Formula & Functional & Remark & Thermodynamic threshold (T = 0 K) [eV] \\
\hline
the gas-phase dissociative electron attachment e⁻ + CHF2I → CF2I + H⁻ & PBE0-D3(BJ)//ωB97X-D3(BJ) & not checked against measurements & 3.41 \\
dissociative electron attachment to gas-phase SnHBr₂ yielding H⁻ and SnBr₂ & CCSD(T)//ωB97X-D3(BJ) & not checked against measurements & 0.34 \\
dissociative ionization of gaseous P(SiH₃)₂ by electron impact to give P(SiH₃) + SiH₃⁺ + 2 e⁻ & B2GP-PLYP-D3(BJ)//ωB97X-D3(BJ) & not checked against measurements & 10.90 \\
gas-phase ion-pair formation e⁻ + YMe2(OH) → YMe(OH)⁺ + CH3⁻ + e⁻ & B2GP-PLYP-D3(BJ)//ωB97X-D3(BJ) & not checked against measurements & 8.44 \\